DFT results

- C4 Mo2 Ta1 W1 (space group P3m1): DFT-PBEsol bulk modulus 364 GPa
- Au1 Ba2 P1 (space group R3m): SevenNet-0 (machine-learned potential) bulk modulus 22 GPa
- CoPt2Cu (space group I4/mmm): PET-OMat-S (machine-learned potential) bulk modulus 189 GPa
- C2 Cr1 Mo2 (space group C2/m): DFT-PBEsol bulk modulus 285 GPa
- Ag4 Al5 (space group I4/mmm): DFT-PBEsol bulk modulus 100 GPa
- Ni3 Si2 Y1 (space group P6/mmm): DFT-PBEsol bulk modulus 167 GPa
- As2 Bi4 La3 Te2 Y5 (space group Cm): MACE-MPA-0 (machine-learned potential) bulk modulus 55 GPa
- K4I3Cl (space group Pm-3m): PET-OMAD-S (machine-learned potential) bulk modulus 14 GPa
- Ga2 Sn2 Y3 (space group C2/m): DFT-r2SCAN bulk modulus 71 GPa
- O4 Pb1 Sr3 (space group Pm-3m): DFT-PBEsol bulk modulus 96 GPa
- Co1 In4 (space group Pm-3m): rVV10 bulk modulus 53 GPa
- Al2 Pt5 Y1 (space group I4/mmm): MACE-MPA-0 (machine-learned potential) bulk modulus 183 GPa
- Ca1 O3 Ru1 (space group P6₃22): DFT-HSE06 bulk modulus 120 GPa
- Cu1 In4 Ni1 (space group P4/mmm): PET-OMat-S (machine-learned potential) bulk modulus 61 GPa
- Cr3 Ni12 Zn1 (space group P4/mmm): MACE-MPA-0 (machine-learned potential) bulk modulus 193 GPa
- ordered Hf₂.₅Ti₀.₅Si₂ (space group P4/m): PET-MAD-S 1.6 (machine-learned potential) bulk modulus 128 GPa